HSE06 at r²SCAN's lattice predicts that a defect pair of O on the N site and B on the Si site in sinoite (Si₂N₂O) (q = 0, point group C1) has a B-O bond distance at the defect site of 1.380 Å and an average distance between the defect O atom and 2 neighboring Si atoms of 1.642 Å.